{"formula": "a-InGaZnO₄ model prepared by cooling at 3 K/ps", "case": "O atom (neighbours Ga at 1.77 Å (which has 4 O), Zn at 1.94 Å (4 O), In at 2.15 Å (5 O); 1.8 Å from the defect) at an O vacancy (charge +2; the missing O was bonded to 1 In, 1 Ga and 1 Zn; nearest metals Ga at 2.2 Å, In at 2.3 Å, Zn at 2.3 Å, Zn at 2.7 Å and Zn at 3.2 Å), smeared by 1 eV, energy axis anchored to the peak position measured for ZnO", "xc": "LAK with a full core hole on r2SCAN geometries", "remark": "such values missed their lab check; a learned potential made the glass", "O K-edge absorption onset at a cross section of 0.25 Mb [eV]": 531.87, "normalized first moment of the O K-edge XAS spectrum over 528–548 eV [eV]": 538.68, "O K-edge XAS peak position (1st of 4 peaks) [eV]": 533.4, "photon energy of O K-edge absorption peak 2 of 4 [eV]": 537.6, "position of the 3rd of 4 oxygen K-edge X-ray absorption peaks [eV]": 541.3, "4th peak energy in O K-XANES (of 4 peaks) [eV]": 545.9}
{"formula": "F⁻ attack on an YF₂(H₂O)-OY(OH)₂(H₂O) cluster representing Y₂O₃ with Y–O bond rupture in aqueous medium", "case": "pathway with the entering group first bound to the metal, at 1 M etchant with 3 more explicit waters", "xc": "ωB97M-V/SMD//B3LYP-D4", "remark": "this method missed its lab check; the metal has fewer neighbors than in many solids, so may react far more easily than its film; the metal may hold too few waters; ωB97M-V's barriers on metals are below measured ones; forms with a further bridge, which can be much lower, were left out", "contribution of the gas-phase electronic energy to Δ‡G at T = 25 °C [kJ mol⁻¹]": 54.2, "continuum solvation correction ΔΔG_solv to the free-energy barrier at 25 °C [kJ mol⁻¹]": 10.2, "zero-point energy contribution to the Gibbs free energy of activation at 25 °C [kJ mol⁻¹]": -20.5, "thermal contribution to the activation enthalpy (excluding zero-point energy) at 25 °C [kJ mol⁻¹]": -2.4, "entropy term (-TΔS) of the free energy barrier at 25 °C [kJ mol⁻¹]": 3.9}